{"compound": "reaction of [Fe(H2O)6]²⁺ with NO3⁻ in water to give [Fe(NO3)(H2O)5]⁺ and H2O", "system": "ligand, in any protonation state: nitrate", "method": "ωB97M-V/SMD//B3LYP-D4 with 12 explicit outer waters", "remark": "this method missed its lab check; the method's mean absolute error on like measurements is 1.8 log units", "binding constant expressed as log10 K at 25 °C": -1.1, "standard free energy of reaction (ΔG°_r, 25 °C) [kJ/mol]": 6.5}
{"compound": "[Ga(H2O)6]3+ + Cl- = [GaCl(H2O)5]2+ + H2O (aqueous)", "method": "ωB97M-V/C-PCM//B3LYP-D4 with no outer waters", "remark": "the same calculation in ωB97M-V/SMD missed its lab check", "binding constant expressed as log10 K at 25 °C": 14.2}
{"compound": "the aqueous equilibrium [In(H2O)6]³⁺ + C2H6O7P2²⁻ ⇌ [In(C2H6O7P2)(H2O)4]⁺ + 2 H2O", "system": "ligand, in any protonation state: 1-hydroxyethane-1,1-diphosphonate", "method": "LC-ωPBE-D3(BJ)/SMD//B3LYP-D4 with no outer waters", "remark": "the same calculation in ωB97M-V/SMD missed its lab check; the method's mean absolute error on like measurements is 8.8 log units", "binding constant expressed as log10 K at 25 °C": 22.3}
{"compound": "ligand exchange reaction [Fe(H2O)6]³⁺ + CH3S⁻ → [Fe(CH3S)(H2O)5]²⁺ + H2O in water", "system": "ligand, in any protonation state: methanethiolate", "method": "r²SCAN-D4/SMD//B3LYP-D4 with no outer waters", "remark": "the same calculation in ωB97M-V/SMD missed its lab check; the method's mean absolute error on like measurements is 8.8 log units; a ligand is largely a radical, so the oxidation state is only formal", "binding constant expressed as log10 K at 25 °C": 32.1}
{"compound": "[VOF3(H2O)]⁻ + F⁻ = [VOF4]²⁻ + H2O (aqueous)", "method": "r²SCAN-D4/SMD//B3LYP-D4 with no outer waters", "remark": "the same calculation in ωB97M-V/SMD missed its lab check; the method's mean absolute error on like measurements is 8.8 log units", "binding constant expressed as log10 K at 25 °C": 12.3}
{"compound": "inner-sphere complexation of [Co(H2O)6]²⁺ with F⁻ in water to give [CoF(H2O)5]⁺ and H2O", "method": "r²SCAN-D4/SMD//B3LYP-D4 with 12 explicit outer waters", "remark": "the same calculation in ωB97M-V/SMD missed its lab check; the method's mean absolute error on like measurements is 1.9 log units", "binding constant expressed as log10 K at 25 °C": 3.9}
{"compound": "aqueous-phase conversion of [Bi(H2O)8]³⁺ to [Bi(C2O4)(H2O)6]⁺ by uptake of C2O4²⁻ and loss of 2 H2O", "system": "ligand, in any protonation state: oxalate", "method": "PBE0-D3(BJ)/SMD//B3LYP-D4 with no outer waters", "remark": "the same calculation in ωB97M-V/SMD missed its lab check; the method's mean absolute error on like measurements is 8.8 log units", "binding constant expressed as log10 K at 25 °C": 19.7}
{"compound": "aqueous-phase conversion of [Ru(H2O)6]³⁺ to [Ru(C4H4O5)(H2O)4]⁺ by uptake of C4H4O5²⁻ and loss of 2 H2O", "system": "ligand, in any protonation state: L-malate", "method": "ωB97M-V/SMD//B3LYP-D4 with no outer waters", "remark": "this method missed its lab check; the method's mean absolute error on like measurements is 8.1 log units", "binding constant expressed as log10 K at 25 °C": 28.5, "standard free energy of reaction (ΔG°_r, 25 °C) [kJ/mol]": -162.8}